## tetragonal HfV4Bi9 (P4/n, no. 85)
DFT-PBE results
net magnetization: 0.00 μB/atom

## monoclinic Li6V2CrF18 (C2/m, no. 12)
DFT-r2SCAN results
net magnetization: 0.15 μB/atom

## trigonal ScTa3Fe8 (P3m1, no. 156), ferromagnetic
DFT-PBE results
remark: doubtful
net magnetization: 0.85 μB/atom

## orthorhombic GdPt2AgZn2 (Imm2, no. 44)
DFT-PBE results
net magnetization: 1.18 μB/atom

## L11 NiCu
revPBE results
net magnetization: 0.10 μB/atom

## hexagonal ReMo3S8 (P-6m2, no. 187)
PBE+D3(BJ) results
net magnetization: 0.02 μB/atom

## BiVSe4 (Cm)
PBE+D3(BJ) results
net magnetization: 0.04 μB/atom

## Cs2ReCl6 (Fm-3m)
DFT-r2SCAN results
net magnetization: 0.33 μB/atom

## TiCrCl6, sheet
DFT-r2SCAN results
net magnetization: 0.50 μB/atom

## orthorhombic MnNiF4 (Cmmm, no. 65)
PW91+U results
net magnetization: 0.50 μB/atom

## tetragonal GdFe4Al8 (I4/mmm, no. 139), (001) plane strained biaxially by -2.4%
DFT-PBEsol results
net magnetization: 0.90 μB/atom

## Pt3Ni3Al2 (Pmmm)
DFT-PBE results
net magnetization: 0.17 μB/atom

## orthorhombic Lu2FeCoC2 (Pmmm, no. 47), +2.4% (100) biaxial strain, out-of-plane dimension fixed
DFT-PBEsol results
net magnetization: 0.27 μB/atom

## orthorhombic FePd2Pt (Pmmm, no. 47)
DFT-PBE results
net magnetization: 0.98 μB/atom

## monoclinic NiVBiO6 (Cc, no. 9)
DFT-PBE results
net magnetization: 0.22 μB/atom

## 1T-CrS2, uniaxial [1-100] strain of -2.4%
rev-vdW-DF2 results
net magnetization: 0.68 μB/atom